First-principles data

## dissociation of adsorbed CH<sub>3</sub>CH<sub>2</sub>I into C<sub>2</sub>H<sub>5</sub>* and I* on Ru(0001) bearing 1.3 2,3-dimethyl-1,3-butadiene per nm², 1.59 nm² cell, dmbd: 2,3-dimethylbutadiene
r²SCAN+rVV10//rev-vdW-DF2 results
remark: the same calculation in rev-vdW-DF2 missed its lab check on clean surfaces' barriers; any barrier to entering the layer is left out; further bonds break past the saddle
E<sub>TS</sub> − E(gas-phase reactant): -1.27 eV